Calculated properties

Formula	System	Method	Remark	Result
amorphous oxide of In and Zn in the atomic ratio 2:1	O atom (bonded to 2 In and 2 Zn at 1.97 to 2.18 Å), quenched, defect-free, sample ID 8	HSE06 on r2SCAN geometries	such values missed their lab check; a learned potential made the glass	quadrupole coupling C_Q of ¹⁷O 1.70 MHz
amorphous oxide of Ga and Zn in the atomic ratio 5:1	O atom (bonded to 3 Ga at 1.87 to 1.91 Å), quenched, defect-free, sample ID 4	HSE06 on r2SCAN geometries	such values missed their lab check; a learned potential made the glass	quadrupole coupling C_Q of ¹⁷O 5.87 MHz
amorphous oxide with a metal composition of In:Ga:Zn = 1:4:1	O atom (bonded to 1 In and 2 Ga; 3.06 Å from the defect) at an O vacancy holding two H (charge 0; as two H on metals; the missing O was bonded to 2 Ga and 1 Zn; nearest metals Ga at 1.8 Å, Ga at 2.4 Å, Zn at 2.6 Å, Ga at 3.0 Å and Ga at 3.6 Å)	r2SCAN meta-GGA	such values missed their lab check; a learned potential made the glass; includes a lasting rearrangement of the glass	quadrupole coupling C_Q of ¹⁷O 4.97 MHz; field-gradient asymmetry η 0.34
amorphous In-Ga oxide (In:Ga = 2:1)	O atom (bonded to 4 In at 2.12 to 2.25 Å), defect-free, quenched sample 4	HSE06 on r2SCAN geometries	such values missed their lab check; a learned potential made the glass; the sign means little, as η is near 1	quadrupole coupling C_Q of ¹⁷O -2.67 MHz
amorphous oxide of In and Ga in the atomic ratio 1:2	O atom (bonded to 2 In and 1 Ga; 3.37 Å from the defect) at interstitial H (charge -1; as a hydroxyl; nearest metals Ga at 2.4 Å, Ga at 2.5 Å, Ga at 2.6 Å, Ga at 2.6 Å and In at 2.8 Å)	HSE06 on r2SCAN geometries	such values missed their lab check; a learned potential made the glass; metals trap two of the electrons, and in HSE06 such forms are almost never as stable as charge +1; includes a lasting rearrangement of the glass	quadrupole coupling C_Q of ¹⁷O 4.06 MHz
amorphous Ga-Zn oxide (Ga:Zn = 1:5)	O atom (bonded to 4 Zn; 3.09 Å from the defect) at an O vacancy holding one H (charge +1; as H on metal; the missing O was bonded to 4 Zn; nearest metals Zn at 1.8 Å, Zn at 1.9 Å, Zn at 2.6 Å, Zn at 2.7 Å and Zn at 3.1 Å)	LAK on r2SCAN geometries	such values missed their lab check; a learned potential made the glass	quadrupole coupling C_Q of ¹⁷O -2.53 MHz
amorphous oxide of Ga and Zn in the atomic ratio 1:2	O atom (bonded to 1 Ga and 3 Zn; 2.82 Å from the defect) (the lower in coupling of 2 such) at an O vacancy (charge 0; the missing O was bonded to 4 Zn; nearest metals Zn at 1.5 Å, Zn at 1.6 Å, Zn at 1.9 Å, Zn at 2.2 Å and Zn at 3.1 Å)	HSE06 on r2SCAN geometries	such values missed their lab check; a learned potential made the glass	quadrupole coupling C_Q of ¹⁷O -3.43 MHz
amorphous oxide of In and Zn in the atomic ratio 1:2	O atom (bonded to 1 In and 3 Zn at 1.94 to 2.10 Å) (the higher in coupling of 2 such), quenched, defect-free, sample ID 4	HSE06 on r2SCAN geometries	such values missed their lab check; a learned potential made the glass	quadrupole coupling C_Q of ¹⁷O -1.46 MHz
a-Ga2O3	O atom (bonded to 3 Ga; 3.39 Å from the defect) at interstitial H (charge -1; as a hydroxyl; nearest metals Ga at 2.4 Å, Ga at 2.5 Å, Ga at 2.7 Å, Ga at 2.7 Å and Ga at 2.8 Å)	r2SCAN meta-GGA	such values missed their lab check; a learned potential made the glass; metals trap two of the electrons	quadrupole coupling C_Q of ¹⁷O 3.98 MHz; field-gradient asymmetry η 0.08
amorphous oxide with a metal composition of In:Ga:Zn = 1:3:2	O atom (bonded to 1 In, 1 Ga and 1 Zn; 2.62 Å from the defect) at interstitial H (charge -1; as H on metal; nearest metals Ga at 1.8 Å, Zn at 1.8 Å, Zn at 2.8 Å, In at 2.9 Å and Ga at 3.1 Å)	LAK on r2SCAN geometries	such values missed their lab check; a learned potential made the glass; usually not the lowest form at this charge	quadrupole coupling C_Q of ¹⁷O 4.96 MHz
amorphous oxide with a metal composition of In:Ga:Zn = 5:1:6	O atom (bonded to 2 In, 1 Ga and 1 Zn; 3.46 Å from the defect) at an O vacancy (charge +2; the missing O was bonded to 2 In and 1 Ga; nearest metals Ga at 1.8 Å, In at 2.4 Å, In at 2.6 Å, Zn at 3.2 Å and In at 3.5 Å)	r2SCAN meta-GGA	such values missed their lab check; a learned potential made the glass	quadrupole coupling C_Q of ¹⁷O -1.95 MHz; field-gradient asymmetry η 0.61
amorphous oxide with a metal composition of In:Ga:Zn = 2:1:3	O atom (bonded to 2 In and 2 Zn; 2.38 Å from the defect) at an O vacancy holding two H (charge 0; as two H on metals; the missing O was bonded to 4 In; nearest metals In at 2.2 Å, In at 2.3 Å, In at 2.4 Å, In at 2.8 Å and Zn at 3.0 Å)	LAK on r2SCAN geometries	such values missed their lab check; a learned potential made the glass	quadrupole coupling C_Q of ¹⁷O 2.28 MHz
amorphous oxide with a metal composition of In:Ga:Zn = 3:2:1	O atom (bonded to 3 In; 3.42 Å from the defect) at interstitial H (charge -1; as a hydroxyl; nearest metals Ga at 2.4 Å, In at 2.7 Å, Ga at 2.8 Å, Ga at 3.0 Å and Ga at 3.0 Å)	HSE06 on r2SCAN geometries	such values missed their lab check; a learned potential made the glass; metals trap two of the electrons, and in HSE06 such forms are almost never as stable as charge +1	quadrupole coupling C_Q of ¹⁷O 6.30 MHz
amorphous oxide with a metal composition of In:Ga:Zn = 2:1:2	O atom (bonded to 1 In and 3 Zn; 2.91 Å from the defect) at interstitial H (charge -1; as H on metal; nearest metals Zn at 1.7 Å, Zn at 1.7 Å, In at 3.2 Å, In at 3.2 Å and Zn at 3.5 Å)	LAK on r2SCAN geometries	such values missed their lab check; a learned potential made the glass; usually not the lowest form at this charge	quadrupole coupling C_Q of ¹⁷O -2.69 MHz
amorphous In-Ga oxide (In:Ga = 3:1)	O atom (bonded to 2 In and 1 Ga; 3.34 Å from the defect) at an O vacancy (charge +2; the missing O was bonded to 2 In and 1 Ga; nearest metals Ga at 2.1 Å, In at 2.5 Å, In at 2.7 Å, In at 3.1 Å and In at 3.2 Å)	r2SCAN meta-GGA	such values missed their lab check; a learned potential made the glass	quadrupole coupling C_Q of ¹⁷O 5.26 MHz; field-gradient asymmetry η 0.35
amorphous oxide of In and Ga in the atomic ratio 1:5	O atom (bonded to 1 In and 2 Ga; 3.70 Å from the defect) at an O vacancy holding two H (charge 0; as two H on metals; the missing O was bonded to 1 In and 2 Ga; nearest metals Ga at 2.0 Å, In at 2.0 Å, Ga at 2.4 Å, Ga at 3.0 Å and Ga at 3.2 Å)	HSE06 on r2SCAN geometries	such values missed their lab check; a learned potential made the glass	quadrupole coupling C_Q of ¹⁷O 5.36 MHz
amorphous oxide of Ga and Zn in the atomic ratio 2:1	O atom (bonded to 3 Ga; 3.55 Å from the defect) at interstitial H (charge +1; as a hydroxyl; nearest metals Ga at 2.3 Å, Zn at 2.4 Å, Ga at 2.5 Å, Ga at 2.5 Å and Zn at 2.6 Å)	LAK on r2SCAN geometries	such values missed their lab check; a learned potential made the glass	quadrupole coupling C_Q of ¹⁷O 5.82 MHz
amorphous oxide with a metal composition of In:Ga:Zn = 1:1:4	O atom (bonded to 1 In and 2 Zn at 1.92 to 2.05 Å), quenched, defect-free, sample ID 6	r2SCAN meta-GGA	such values missed their lab check; a learned potential made the glass; the sign means little, as η is near 1	quadrupole coupling C_Q of ¹⁷O -4.74 MHz; field-gradient asymmetry η 0.92
amorphous oxide with a metal composition of In:Ga:Zn = 2:3:1	O atom (bonded to 1 In and 2 Ga; to 2 Ga without the defect; 3.19 Å from the defect) at interstitial H (charge +1; as a hydroxyl; nearest metals Ga at 2.5 Å, In at 2.6 Å, Zn at 2.7 Å, In at 2.8 Å and Ga at 2.8 Å)	r2SCAN meta-GGA	such values missed their lab check; a learned potential made the glass	quadrupole coupling C_Q of ¹⁷O 5.32 MHz; field-gradient asymmetry η 0.70
amorphous oxide with a metal composition of In:Ga:Zn = 2:1:1	O atom (bonded to 2 Ga and 1 Zn; to 1 In, 2 Ga and 1 Zn without the defect; 1.63 Å from the defect) at an O vacancy (charge +2; the missing O was bonded to 2 Ga and 1 Zn; nearest metals Ga at 1.8 Å, Zn at 1.9 Å, Ga at 2.7 Å, Ga at 2.7 Å and Ga at 3.4 Å)	HSE06 on r2SCAN geometries	such values missed their lab check; a learned potential made the glass	quadrupole coupling C_Q of ¹⁷O 5.07 MHz
amorphous oxide with a metal composition of In:Ga:Zn = 3:1:1	O atom (bonded to 3 In and 1 Zn; 3.08 Å from the defect) at an O vacancy (charge +2; the missing O was bonded to 3 In; nearest metals In at 2.2 Å, In at 2.5 Å, In at 3.1 Å, Ga at 3.5 Å and In at 3.5 Å)	r2SCAN meta-GGA	such values missed their lab check; a learned potential made the glass	quadrupole coupling C_Q of ¹⁷O 2.08 MHz; field-gradient asymmetry η 0.39
amorphous oxide of Ga and Zn in the atomic ratio 1:1	O atom (bonded to 2 Ga and 1 Zn; 3.42 Å from the defect) at an O vacancy holding one H (charge +1; as H on metal; the missing O was bonded to 2 Ga and 1 Zn; nearest metals Ga at 1.5 Å, Ga at 2.1 Å, Zn at 2.3 Å, Ga at 3.3 Å and Ga at 3.4 Å)	LAK on r2SCAN geometries	such values missed their lab check; a learned potential made the glass	quadrupole coupling C_Q of ¹⁷O 4.83 MHz
a-In2O3	O atom (bonded to 4 In; 2.90 Å from the defect) at interstitial H (charge -1; as a hydroxyl; nearest metals In at 2.5 Å, In at 2.6 Å, In at 2.8 Å, In at 2.9 Å and In at 3.0 Å)	LAK on r2SCAN geometries	such values missed their lab check; a learned potential made the glass; it may ionize in a larger cell; metals trap two of the electrons, and in HSE06 such forms are almost never as stable as charge +1; includes a lasting rearrangement of the glass; the sign means little, as η is near 1	quadrupole coupling C_Q of ¹⁷O -1.88 MHz
amorphous In-Zn oxide (In:Zn = 5:1)	O atom (bonded to 4 In; 2.70 Å from the defect) at an O vacancy holding one H (charge +1; as H on metal; the missing O was bonded to 4 In; nearest metals In at 2.0 Å, In at 2.3 Å, In at 2.5 Å, In at 2.9 Å and Zn at 3.4 Å)	LAK on r2SCAN geometries	such values missed their lab check; a learned potential made the glass	quadrupole coupling C_Q of ¹⁷O 3.85 MHz